Task: estimate the r2SCAN+rVV10 result for Rb3HoY2Te6 (No. 12).
Answer: nearest neighbours (Ho–Te) 3.08 Å, nearest neighbours (Y–Te) 3.10 Å and nearest neighbours (Rb–Te) 3.60 Å

Task: estimate the r2SCAN+rVV10 result for Tl3Th2PuTe6 (C2/m).
Answer: states at the Fermi level per eV per atom of its element (Te 5s) 0.005 and states at the Fermi level per eV per atom of its element (Te 5p) 0.071

Q: What does r2SCAN give for LiInSi2O6 (C2/c)?
A: The quadrupole coupling size (In) is 56.7 MHz, the highest NQR line (In) is 9.10 MHz, the field gradient Vzz (Si) is -2.68 ×10²¹ V/m² and the field gradient's asymmetry (Si) is 0.55.

Task: estimate the r2SCAN result for Na2CaIrO4 (No. 10).
Answer: formation energy -1.80 eV/atom

Task: estimate the r2SCAN result for La2InSn (No. 74).
Answer: density 7.03 g/cm³

Q: What does r2SCAN give for CsSrHF2 (No. 123)?
A: The formation energy is -2.61 eV/atom.

Q: What does r2SCAN+rVV10 give for Na6SrI8 (No. 225)?
A: The electron density of states mass is 0.29 m_e, the effective density of conduction states at 300 K is 3.9e+18 per cm³, the distance to the next conduction band is 0.54 eV, the hole mass is 1.8 m_e, the hole density of states mass is 4.4 m_e and the effective density of valence states at 300 K is 2.3e+20 per cm³.

Task: estimate the r2SCAN shifted to the HSE06 gap result for Na3Mn2US6 (No. 12).
Answer: refractive index at 589 nm (perpendicular to the ab plane) 2.42, refractive index at 589 nm (along b) 2.97 and refractive index at 589 nm (along a) 2.98

Q: What does r2SCAN give for Cs2BaNpO6 (Fm-3m)?
A: The net spin moment (with spin-orbit coupling) is 0.58 μB per formula unit.

Task: estimate the r2SCAN result for Y3Ru2Zn3 (Cmcm).
Answer: unscreened plasma energy of free electrons 3.13 eV, least unscreened plasma energy over polarisations 2.60 eV, lowest plasmon 13.31 eV, plasmonic quality −ε1/ε2 at 633 nm 0.07, sunlight absorbed by an opaque piece 41 % and daylight through a 10 nm film 21 %

Task: estimate the r2SCAN result for NiZnGa4 (No. 140).
Answer: interband ε2 (0.5 eV) 106, interband ε2 (0.75 eV) 73, interband ε2 (1 eV) 44, interband ε2 (1.25 eV) 33, interband ε2 (1.5 eV) 32 and interband ε2 (2 eV) 32

Task: estimate the r2SCAN+rVV10 result for C10H18O2 (No. 4).
Answer: electron effective mass 9.30 m_e

Task: estimate the r2SCAN+U shifted to the HSE06 gap result for Na2Mn(CO3)2 (R-3).
Answer: refractive index at 589 nm (across c) 1.70 and refractive index at 589 nm (along c) 1.52

Q: What does r2SCAN give for Sr3Sc4O9 (No. 146)?
A: The shear modulus is 62.7 GPa, the Young's modulus is 163 GPa, the Poisson ratio is 0.30, the density is 4.45 g/cm³, the hydrostatic bulk modulus is 133 GPa and the universal anisotropy index is 0.64.

Task: estimate the r2SCAN result for Cs3Cd2PaO6 (No. 164).
Answer: nearest neighbours (Cd–O) 2.08 Å, nearest neighbours (Pa–O) 2.18 Å and nearest neighbours (Cs–O) 3.04 Å

Q: What does r2SCAN give for CuBSeS (Cc)?
A: The electron mass (along b) is 0.38 m_e, the electron mass (at 3° from a) is 0.38 m_e and the electron mass (at 3° from the normal to the ab plane) is 0.73 m_e.

Q: What does r2SCAN+rVV10 give for Ca2PbMgTe4 (No. 10)?
A: The electron mass (at 3° from a) is 0.24 m_e, the electron mass (along b) is 0.40 m_e and the electron mass (at 3° from the normal to the ab plane) is 0.61 m_e.

Q: What does r2SCAN give for K2Sn2Si2O7 (No. 164)?
A: The hole mass (in the ab plane) is 2.1 m_e and the hole mass (along c) is 1.6 m_e.

Q: What does r2SCAN give for K7N12Cl (No. 148)?
A: The resistivity times mean free path along worst axis is 107 ×10⁻¹⁶ Ω m² and the spin polarisation of current is 100 %.

Q: What does r2SCAN+U give for Cr2P4O13 (P21/c)?
A: The magnetisation is 0.31 T.

Q: What does r2SCAN give for ErRh2B2C (No. 139)?
A: The mean Bader basin volume (Er) is 14.4 Å³, the mean Bader basin volume (Rh) is 16.2 Å³, the mean Bader basin volume (B) is 5.3 Å³ and the mean Bader basin volume (C) is 15.1 Å³.

Q: What does r2SCAN give for Au5Zn (No. 12)?
A: The interband ε2 (0.5 eV) is 68, the interband ε2 (0.75 eV) is 30, the interband ε2 (1 eV) is 18, the interband ε2 (1.25 eV) is 8.8, the interband ε2 (1.5 eV) is 5.1 and the interband ε2 (2 eV) is 2.6.

Task: estimate the r2SCAN+U+rVV10 result for Mn3Br7Cl (No. 156).
Answer: nearest neighbours (Mn–Cl) 2.56 Å and nearest neighbours (Mn–Br) 2.57 Å

Task: estimate the r2SCAN+rVV10 result for EuZnSb2 (P4/nmm).
Answer: magnetic moment 0.00 μB/atom